First-principles data

At the RPBE level, the 48° (-1 1 0 2)/(-1 1 0 0) asymmetric GB in hcp Ru (remark: not checked against measurements) shows a grain boundary energy of 1.38 J/m².

According to r²SCAN, the Σ9 (110)/(-7-78)[1-10] asymmetric tilt grain boundary in bcc W (remark: this method missed its lab check) has a grain boundary energy of 2.96 J/m² and an excess volume per area of 0.31 Å.

At the r²SCAN level, the (55-1)/(117) asymmetric tilt interface between two fcc Al grains in the Σ3 misorientation about [1-10] (remark: this method missed its lab check) shows a grain boundary energy of 0.411 J/m² and an excess volume per area of 0.24 Å.

At the r²SCAN level, the asymmetric 38.8° grain boundary (-8 -11 10)/(16 -5 -2) (Σ95) in fcc Ir (remark: not checked against measurements) shows a grain boundary energy of 1.93 J/m².